DFT-r2SCAN gives an O atom (bonded to 1 In, 1 Ga and 1 Zn; 1.81 Å from the defect) at interstitial H (charge +1; as a hydroxyl; nearest metals Ga at 2.4 Å, Ga at 2.6 Å, In at 2.8 Å, Zn at 3.1 Å and In at 3.3 Å) in amorphous 1:1:2 indium-gallium-zinc oxide (remark: not checked against measurements; a learned potential made the glass; without the cell's charged background, about 0.2 eV higher per unit of positive charge; with the core hole its sign may differ) an O 1s binding energy shift in the initial-state approximation, relative to the O mean in the pristine film of 0.07 eV and an initial-state contribution to the O 1s binding energy shift, referenced to the same atom with no defect present of 0.32 eV.
DFT-r2SCAN predicts that an O atom (bonded to 2 In, 1 Ga and 1 Zn; 3.20 Å from the defect) at an O vacancy (charge 0; the missing O was bonded to 1 In, 1 Ga and 2 Zn; nearest metals Ga at 1.5 Å, Zn at 1.7 Å, In at 2.3 Å, Zn at 2.6 Å and Zn at 3.3 Å) in am-InGaZnO4 (remark: not checked against measurements; a learned potential made the glass; with the core hole its sign may differ) has an O 1s binding energy shift in the initial-state approximation, relative to the O mean in the pristine film of 0.79 eV and an initial-state contribution to the O 1s binding energy shift, referenced to the same atom with no defect present of 0.04 eV.
DFT-r2SCAN gives an O atom (neighbours Zn at 1.89 Å (which has 4 O), In at 2.05 Å (5 O), In at 2.07 Å (6 O)) in amorphous 2:2:1 indium-gallium-zinc oxide (defect-free, quenched sample 2) (remark: not checked against measurements; a learned potential made the glass) an O 1s binding energy shift in the initial-state approximation, relative to the O mean in the pristine film of -0.71 eV.
DFT-r2SCAN predicts that an O atom (bonded to 2 In and 1 Ga; 2.61 Å from the defect) at an O vacancy holding two H (charge 0; as two H on metals; the missing O was bonded to 2 Ga and 1 Zn; nearest metals Ga at 1.9 Å, Zn at 1.9 Å, Ga at 2.2 Å, Ga at 2.8 Å and In at 3.6 Å) in amorphous In-Ga-Zn oxide (In:Ga:Zn = 2:1:1) (remark: not checked against measurements; a learned potential made the glass; includes a lasting rearrangement of the glass; with the core hole its sign may differ) has an O 1s binding energy shift in the initial-state approximation, relative to the O mean in the pristine film of -0.17 eV and an initial-state contribution to the O 1s binding energy shift, referenced to the same atom with no defect present of 0.16 eV.
DFT-r2SCAN predicts that an O atom (bonded to 1 Ga and 2 Zn; 2.12 Å from the defect) at an O vacancy (charge +2; the missing O was bonded to 1 In and 2 Ga; nearest metals In at 1.8 Å, Ga at 2.1 Å, Ga at 2.9 Å, Zn at 3.2 Å and Ga at 3.3 Å) in amorphous In-Ga-Zn oxide (In:Ga:Zn = 1:2:1) (remark: not checked against measurements; a learned potential made the glass; without the cell's charged background, about 0.2 eV higher per unit of positive charge; with the core hole its sign may differ) has an O 1s binding energy shift in the initial-state approximation, relative to the O mean in the pristine film of 0.29 eV and an initial-state contribution to the O 1s binding energy shift, referenced to the same atom with no defect present of 0.69 eV.
DFT-r2SCAN predicts that an O atom (of a hydroxyl; neighbours Ga at 1.94 Å (which has 5 O), Zn at 2.00 Å (4 O); H at 0.969 Å; 0.97 Å from the defect) at interstitial H (charge -1; as a hydroxyl; nearest metals Ga at 2.4 Å, Zn at 2.5 Å, In at 3.1 Å, Ga at 3.4 Å and Zn at 3.7 Å) in amorphous 1:3:2 indium-gallium-zinc oxide (remark: not checked against measurements; a learned potential made the glass; it may ionize in a larger cell; metals trap two of the electrons, and in HSE06 such forms are almost never as stable as charge +1; without the cell's charged background, about 0.2 eV higher per unit of positive charge; with the core hole its sign may differ) has an O 1s binding energy shift in the initial-state approximation, relative to the O mean in the pristine film of 0.71 eV and an initial-state contribution to the O 1s binding energy shift, referenced to the same atom with no defect present of 1.21 eV.
DFT-r2SCAN gives an O atom (neighbours Zn at 1.98 Å (which has 4 O), Zn at 2.02 Å (5 O), In at 2.14 Å (6 O), In at 2.28 Å (5 O); 2.56 Å from the defect) at interstitial H (charge -1; as H on metal; nearest metals In at 1.8 Å, Zn at 1.9 Å, In at 2.7 Å, Zn at 2.8 Å and Zn at 3.6 Å) in amorphous In-Ga-Zn oxide (In:Ga:Zn = 5:1:3) (remark: not checked against measurements; a learned potential made the glass; usually not the lowest form at this charge; without the cell's charged background, about 0.2 eV higher per unit of positive charge; with the core hole its sign may differ) an O 1s binding energy shift in the initial-state approximation, relative to the O mean in the pristine film of -0.53 eV and an initial-state contribution to the O 1s binding energy shift, referenced to the same atom with no defect present of -0.78 eV.
DFT-r2SCAN predicts that an O atom (neighbours Ga at 1.87 Å (which has 4 O), Zn at 1.91 Å (5 O), Zn at 2.15 Å (3 O), In at 2.37 Å (5 O); 3.12 Å from the defect) at an O vacancy holding one H (charge -1; as H on metal; the missing O was bonded to 2 In, 1 Ga and 1 Zn; nearest metals In at 2.1 Å, Zn at 2.1 Å, Ga at 2.1 Å, In at 2.2 Å and Zn at 3.3 Å) in amorphous 2:1:3 indium-gallium-zinc oxide (remark: not checked against measurements; a learned potential made the glass; metals trap two of the electrons, and in HSE06 such forms are almost never as stable as charge +1; includes a lasting rearrangement of the glass; without the cell's charged background, about 0.2 eV higher per unit of positive charge; with the core hole its sign may differ) has an O 1s binding energy shift in the initial-state approximation, relative to the O mean in the pristine film of 0.22 eV and an initial-state contribution to the O 1s binding energy shift, referenced to the same atom with no defect present of 0.49 eV.
DFT-r2SCAN gives an O atom (bonded to 1 Ga and 3 Zn; 3.62 Å from the defect) at interstitial H (charge -1; as a hydroxyl; nearest metals Zn at 2.5 Å, Zn at 2.5 Å, Zn at 2.5 Å, Zn at 2.6 Å and Zn at 3.1 Å) in amorphous In-Ga-Zn oxide (In:Ga:Zn = 1:1:4) (remark: not checked against measurements; a learned potential made the glass; metals trap two of the electrons, and in HSE06 such forms are almost never as stable as charge +1; without the cell's charged background, about 0.2 eV higher per unit of positive charge; with the core hole its sign may differ) an O 1s binding energy shift in the initial-state approximation, relative to the O mean in the pristine film of 0.48 eV and an initial-state contribution to the O 1s binding energy shift, referenced to the same atom with no defect present of 0.06 eV.
DFT-r2SCAN predicts that an O atom (bonded to 1 In and 2 Zn; 3.43 Å from the defect) at an O vacancy (charge 0; the missing O was bonded to 1 In, 1 Ga and 2 Zn; nearest metals Ga at 1.7 Å, In at 1.9 Å, Zn at 2.4 Å, Zn at 2.9 Å and Zn at 2.9 Å) in amorphous 3:1:2 indium-gallium-zinc oxide (remark: not checked against measurements; a learned potential made the glass; includes a lasting rearrangement of the glass; with the core hole its sign may differ) has an O 1s binding energy shift in the initial-state approximation, relative to the O mean in the pristine film of -0.88 eV and an initial-state contribution to the O 1s binding energy shift, referenced to the same atom with no defect present of -0.43 eV.
DFT-r2SCAN gives an O atom (neighbours Ga at 1.83 Å (which has 4 O), In at 2.12 Å (5 O), In at 2.14 Å (6 O); 3.62 Å from the defect) at an O vacancy (charge 0; the missing O was bonded to 2 In and 1 Ga; nearest metals Ga at 1.6 Å, In at 2.0 Å, In at 2.6 Å, In at 2.9 Å and In at 3.7 Å) in amorphous indium-gallium oxide (3:1 In:Ga) (remark: not checked against measurements; a learned potential made the glass; with the core hole its sign may differ) an O 1s binding energy shift in the initial-state approximation, relative to the O mean in the pristine film of -0.12 eV and an initial-state contribution to the O 1s binding energy shift, referenced to the same atom with no defect present of -0.54 eV.
DFT-r2SCAN predicts that an O atom (bonded to 2 Ga and 1 Zn; 3.51 Å from the defect) at an O vacancy holding one H (charge +1; as H on metal; the missing O was bonded to 1 In, 1 Ga and 1 Zn; nearest metals Ga at 2.0 Å, Zn at 2.3 Å, In at 2.7 Å, Zn at 3.3 Å and Zn at 3.5 Å) in amorphous In-Ga-Zn oxide (In:Ga:Zn = 1:3:6) (remark: not checked against measurements; a learned potential made the glass; includes a lasting rearrangement of the glass; without the cell's charged background, about 0.2 eV higher per unit of positive charge; with the core hole its sign may differ) has an O 1s binding energy shift in the initial-state approximation, relative to the O mean in the pristine film of -0.27 eV and an initial-state contribution to the O 1s binding energy shift, referenced to the same atom with no defect present of -0.03 eV.
DFT-r2SCAN predicts that an O atom (bonded to 2 In and 1 Ga; 3.73 Å from the defect) at interstitial H (charge +1; as a hydroxyl; nearest metals In at 2.7 Å, In at 2.8 Å, In at 2.9 Å, In at 3.0 Å and In at 3.1 Å) in amorphous 4:1:1 indium-gallium-zinc oxide (remark: not checked against measurements; a learned potential made the glass; includes a lasting rearrangement of the glass; without the cell's charged background, about 0.2 eV higher per unit of positive charge; with the core hole its sign may differ) has an O 1s binding energy shift in the initial-state approximation, relative to the O mean in the pristine film of 0.01 eV and an initial-state contribution to the O 1s binding energy shift, referenced to the same atom with no defect present of -0.41 eV.
DFT-r2SCAN gives an O atom (neighbours Ga at 1.90 Å (which has 4 O), In at 2.22 Å (6 O), In at 2.32 Å (6 O)) in amorphous In-Ga-Zn oxide (In:Ga:Zn = 3:1:1) (defect-free, quenched sample 4) (remark: not checked against measurements; a learned potential made the glass) an O 1s binding energy shift in the initial-state approximation, relative to the O mean in the pristine film of -0.29 eV.
DFT-r2SCAN predicts that an O atom (bonded to 3 Ga; 3.10 Å from the defect) at an O vacancy (charge +2; the missing O was bonded to 1 In and 2 Ga; nearest metals Ga at 1.7 Å, Ga at 1.9 Å, In at 2.2 Å, In at 3.2 Å and Ga at 3.5 Å) in amorphous indium-gallium oxide (1:2 In:Ga) (remark: not checked against measurements; a learned potential made the glass; without the cell's charged background, about 0.2 eV higher per unit of positive charge; with the core hole its sign may differ) has an O 1s binding energy shift in the initial-state approximation, relative to the O mean in the pristine film of 0.34 eV and an initial-state contribution to the O 1s binding energy shift, referenced to the same atom with no defect present of 0.07 eV.
DFT-r2SCAN predicts that an O atom (neighbours Zn at 1.84 Å (which has 4 O), Zn at 1.89 Å (4 O), Zn at 1.91 Å (3 O); 2.93 Å from the defect) at interstitial H (charge -1; as H on metal; nearest metals Zn at 1.6 Å, Zn at 1.7 Å, Zn at 3.2 Å, Zn at 3.2 Å and Zn at 3.2 Å) in amorphous gallium-zinc oxide (1:5 Ga:Zn) (remark: not checked against measurements; a learned potential made the glass; usually not the lowest form at this charge; without the cell's charged background, about 0.2 eV higher per unit of positive charge; with the core hole its sign may differ) has an O 1s binding energy shift in the initial-state approximation, relative to the O mean in the pristine film of -0.87 eV and an initial-state contribution to the O 1s binding energy shift, referenced to the same atom with no defect present of -0.95 eV.
DFT-r2SCAN predicts that an O atom (bonded to 2 In and 1 Ga; 1.87 Å from the defect) at interstitial H (charge +1; as a hydroxyl; nearest metals In at 2.5 Å, In at 2.6 Å, Ga at 2.6 Å, In at 2.6 Å and In at 2.7 Å) in amorphous In-Ga oxide (In:Ga = 2:1) (remark: not checked against measurements; a learned potential made the glass; without the cell's charged background, about 0.2 eV higher per unit of positive charge; with the core hole its sign may differ) has an O 1s binding energy shift in the initial-state approximation, relative to the O mean in the pristine film of -0.17 eV and an initial-state contribution to the O 1s binding energy shift, referenced to the same atom with no defect present of 0.26 eV.
DFT-r2SCAN predicts that an O atom (bonded to 1 In and 3 Zn; 3.51 Å from the defect) (the lower in shift of 2 such) at an O vacancy (charge +2; the missing O was bonded to 2 In and 2 Zn; nearest metals Zn at 1.8 Å, Zn at 2.4 Å, In at 2.6 Å, Zn at 2.6 Å and In at 2.7 Å) in amorphous indium-zinc oxide (1:3 In:Zn) (remark: not checked against measurements; a learned potential made the glass; without the cell's charged background, about 0.2 eV higher per unit of positive charge; with the core hole its sign may differ) has an O 1s binding energy shift in the initial-state approximation, relative to the O mean in the pristine film of -0.44 eV and an initial-state contribution to the O 1s binding energy shift, referenced to the same atom with no defect present of 0.09 eV.
DFT-r2SCAN predicts that an O atom (bonded to 2 In and 1 Ga; 3.24 Å from the defect) at an O vacancy holding one H (charge +1; as H on metal; the missing O was bonded to 2 In and 1 Ga; nearest metals Ga at 1.7 Å, In at 2.1 Å, In at 3.3 Å, In at 3.5 Å and Ga at 3.6 Å) in amorphous In-Ga-Zn oxide (In:Ga:Zn = 2:3:1) (remark: not checked against measurements; a learned potential made the glass; without the cell's charged background, about 0.2 eV higher per unit of positive charge; with the core hole its sign may differ) has an O 1s binding energy shift in the initial-state approximation, relative to the O mean in the pristine film of -0.20 eV and an initial-state contribution to the O 1s binding energy shift, referenced to the same atom with no defect present of 0.06 eV.
DFT-r2SCAN predicts that an O atom (bonded to 3 Ga; 2.83 Å from the defect) (the higher in shift of 2 such) at an O vacancy holding one H (charge +1; as H on metal; the missing O was bonded to 3 Ga; nearest metals Ga at 1.8 Å, Ga at 2.0 Å, Ga at 2.9 Å, Ga at 3.0 Å and Ga at 3.4 Å) in amorphous Ga2O3 (remark: not checked against measurements; a learned potential made the glass; without the cell's charged background, about 0.2 eV higher per unit of positive charge; with the core hole its sign may differ) has an O 1s binding energy shift in the initial-state approximation, relative to the O mean in the pristine film of -0.08 eV and an initial-state contribution to the O 1s binding energy shift, referenced to the same atom with no defect present of 0.10 eV.
DFT-r2SCAN predicts that an O atom (bonded to 2 In and 1 Ga; 2.87 Å from the defect) at an O vacancy (charge +2; the missing O was bonded to 2 In and 2 Zn; nearest metals In at 2.2 Å, Zn at 2.3 Å, Zn at 2.4 Å, In at 2.5 Å and In at 3.4 Å) in amorphous 4:2:3 indium-gallium-zinc oxide (remark: not checked against measurements; a learned potential made the glass; without the cell's charged background, about 0.2 eV higher per unit of positive charge; with the core hole its sign may differ) has an O 1s binding energy shift in the initial-state approximation, relative to the O mean in the pristine film of 0.62 eV and an initial-state contribution to the O 1s binding energy shift, referenced to the same atom with no defect present of 0.33 eV.
DFT-r2SCAN gives an O atom (bonded to 3 Ga; 3.12 Å from the defect) at an O vacancy (charge 0; the missing O was bonded to 3 Ga; nearest metals Ga at 1.5 Å, Ga at 1.6 Å, Ga at 2.2 Å, Ga at 3.5 Å and Ga at 3.9 Å) in amorphous indium-gallium oxide (1:5 In:Ga) (remark: not checked against measurements; a learned potential made the glass; with the core hole its sign may differ) an O 1s binding energy shift in the initial-state approximation, relative to the O mean in the pristine film of -0.60 eV and an initial-state contribution to the O 1s binding energy shift, referenced to the same atom with no defect present of -0.29 eV.
DFT-r2SCAN gives an O atom (bonded to 1 In and 2 Zn; to 2 In and 2 Zn without the defect; 2.53 Å from the defect) at interstitial H (charge -1; as H on metal; nearest metals Zn at 1.7 Å, Zn at 1.8 Å, In at 2.1 Å, Zn at 3.1 Å and Zn at 3.7 Å) in amorphous indium-zinc oxide (1:2 In:Zn) (remark: not checked against measurements; a learned potential made the glass; usually not the lowest form at this charge; without the cell's charged background, about 0.2 eV higher per unit of positive charge; with the core hole its sign may differ) an O 1s binding energy shift in the initial-state approximation, relative to the O mean in the pristine film of -0.40 eV and an initial-state contribution to the O 1s binding energy shift, referenced to the same atom with no defect present of -0.77 eV.
DFT-r2SCAN predicts that an O atom (bonded to 2 In, 1 Ga and 1 Zn; 3.87 Å from the defect) at an O vacancy holding one H (charge +1; as H on metal; the missing O was bonded to 3 In and 1 Ga; nearest metals Ga at 1.9 Å, In at 2.2 Å, In at 2.4 Å, In at 2.5 Å and Ga at 3.4 Å) in amorphous 2:1:2 indium-gallium-zinc oxide (remark: not checked against measurements; a learned potential made the glass; without the cell's charged background, about 0.2 eV higher per unit of positive charge; with the core hole its sign may differ) has an O 1s binding energy shift in the initial-state approximation, relative to the O mean in the pristine film of 0.60 eV and an initial-state contribution to the O 1s binding energy shift, referenced to the same atom with no defect present of 0.14 eV.